DFT results

ωB97M-V/SMD//B3LYP-D4 predicts that the intermediate in the aqueous cleavage of the Al-O bond of AlCl2(H2O)-OAl(OH)2(H2O) (a cluster model of Al2O3) by HF (3 further explicit waters, etchant at 1 mol/L, a path on which the metal first binds the new group; at this point: with the bond whole and a new group other than water on the metal) has a Al-O Wiberg bond order (bond to the leaving group) of 0.37, an intrinsic atomic orbital charge on the central Al of 1.25 e, an intrinsic atomic orbital charge on the leaving O of -0.89 e and a Al-F Wiberg bond order (new bond) of 0.46.

ωB97M-V/SMD//B3LYP-D4 predicts that the intermediate in the aqueous cleavage of the Al-O bond of AlCl2(H2O)-OAl(OH)2(H2O) (a cluster model of Al2O3) by H3PO4 (3 further explicit waters, etchant at 1 mol/L, a path on which the metal first binds the new group; at this point: with the bond whole and a new group other than water on the metal) has a Al-O Wiberg bond order (bond to the leaving group) of 0.37, an intrinsic atomic orbital charge on the central Al of 1.20 e and an intrinsic atomic orbital charge on the leaving O of -0.88 e.